First-principles data

| Formula | Method | Remark | Result |
|---|---|---|---|
| dissociation step *CH2C(C)CH2 → *CH2CC + *CH2 on the (10-11) facet of Ru | harmonic transition-state theory on RPBE//rev-vdW-DF2 | - | log10 of the forward rate constant in s⁻¹ (200 °C) 5.3; log10 of the forward rate constant in s⁻¹ (300 °C) 6.7; log10 of the forward rate constant in s⁻¹ (400 °C) 7.7; log10 of the backward rate constant in s⁻¹ (300 °C, per site at unit coverages) 5.4 |
| AlI2* → AlI* + I* on Mo(321) | harmonic transition-state theory on optB88-vdW//rev-vdW-DF2 | the same calculation in rev-vdW-DF2 missed its lab check on barriers; a bond is so stretched that an adsorbate may be little more than its pieces; no saddle, as the path falls straight to the products | log10 of the forward rate constant in s⁻¹ (200 °C) 12.7; log10 of the forward rate constant in s⁻¹ (300 °C) 12.6; log10 of the forward rate constant in s⁻¹ (400 °C) 12.5 |
| dissociation step *Rh(CO)3 → *Rh(CO)2 + *CO on the (111) facet of Rh | harmonic transition-state theory on rev-vdW-DF2 | this method missed its lab check on barriers | log10 of the forward rate constant in s⁻¹ (200 °C) 10.5; log10 of the forward rate constant in s⁻¹ (300 °C) 11.0; log10 of the forward rate constant in s⁻¹ (400 °C) 11.3; log10 of the backward rate constant in s⁻¹ (300 °C, per site at unit coverages) 9.2 |
| the reaction CN* → C* + N* on Si-terminated C49-TiSi2(021) (axes a < c < b) | harmonic transition-state theory on r2SCAN+rVV10//rev-vdW-DF2 | the same calculation in rev-vdW-DF2 missed its lab check on barriers | log10 of the forward rate constant in s⁻¹ (200 °C) 6.3; log10 of the forward rate constant in s⁻¹ (300 °C) 7.5; log10 of the forward rate constant in s⁻¹ (400 °C) 8.4; log10 of the backward rate constant in s⁻¹ (300 °C, per site at unit coverages) -5.7 |
| reaction IrO(Cp)* → IrO* + (Cp)* on Ir(111) | harmonic transition-state theory on r2SCAN+rVV10//rev-vdW-DF2 | the same calculation in rev-vdW-DF2 missed its lab check on barriers | log10 of the forward rate constant in s⁻¹ (200 °C) 7.5; log10 of the forward rate constant in s⁻¹ (300 °C) 8.4; log10 of the forward rate constant in s⁻¹ (400 °C) 9.1; log10 of the backward rate constant in s⁻¹ (300 °C, per site at unit coverages) 2.4 |
| the reaction MoH2Cp2* + H* → MoH2(Cp)* + CpH* on Si-terminated hexagonal MoSi2(10-11) | harmonic transition-state theory on r2SCAN+rVV10//rev-vdW-DF2 | the same calculation in rev-vdW-DF2 missed its lab check on barriers; DFT didn't follow the whole path | log10 of the forward rate constant in s⁻¹ (200 °C, per site at unit coverages) -0.4; log10 of the forward rate constant in s⁻¹ (300 °C, per site at unit coverages) 1.9; log10 of the forward rate constant in s⁻¹ (400 °C, per site at unit coverages) 3.5; log10 of the backward rate constant in s⁻¹ (300 °C, per site at unit coverages) -14.8 |